[LDA] Ti2Ru3IrAl2 (P4/mmm), neutral Ru-on-Ti antisite, 32-atom cell, from the pure elements (remark: doubtful: it includes the strain energy of another functional's geometry): defect formation energy = 2.67 eV
[r2SCAN] TaP (I41md), neutral P interstitial, 36-atom cell, P-rich (remark: doubtful): defect formation energy = 4.52 eV
[HSE06] MoIr6Rh (P-6m2), B_{i}^0 defect, 24-atom cell, μ_i = μ_i(pure element) (remark: doubtful: it includes the strain energy of another functional's geometry): defect formation energy = 1.12 eV
[HSE06] Rb4KI5 (Immm), neutral Rb vacancy (site 2 of 2), 30-atom cell, from the pure elements (remark: doubtful: it includes the strain energy of another functional's geometry): defect formation energy = 4.96 eV